| crystal | symmetry | case | functional | remark | result | experiment |
|---|---|---|---|---|---|---|
| Ti3IrNi3Si5 | R3m | +2% biaxial strain in the (0001) plane | r2SCAN meta-GGA | - | out-of-plane strain normal to (0001) -1.731 % | - |
| FeNi9Cu2 | P4/mmm | - | SOGGA | - | average DOS within approximately ±0.4 eV of the Fermi level 1.184 states/eV per atom; spin polarization P close to the Fermi level -51.63 %; largest local magnetic moment (spin contribution) 2.756 μB | - |
| thallium niobium oxide (Tl₃NbO₄) | I4̄2m, tetragonal | - | mBJ | - | theoretical bandgap 2.55 eV | - |
| anatase-type tin dioxide | - | - | DFT (PBEsol) | - | transverse sound velocity v_t of the polycrystalline aggregate 2.865 km s⁻¹; θ_D from the mean sound velocity 400.1 K | SnO2 (rutile, P42/mnm): transverse speed of sound = 3.818 km/s (298 K, Hill average from single-crystal constants, ultrasonic pulse), Debye temperature = 554.8 K (298 K, from elastic constants, Hill average of measured single-crystal constants) |
| 1T-niobium ditelluride | - | - | rev-vdW-DF2 | - | formation energy per atom -0.41 eV per atom | - |
| KInO2 | R-3m | - | MACE-MPA-0 (machine-learned potential) | - | volume per atom 15.1 A^3/atom | - |
| CdGeInS₄Tl | I222, orthorhombic | - | PET-MAD-S 1.6 (machine-learned potential) | without LO-TO splitting | highest Γ-point phonon frequency 372 cm⁻¹ | - |
| ScTiMn₄ intermetallic | P4/mmm, tetragonal | - | DFT (PBEsol) | - | volume per atom 12.8 A^3/atom | - |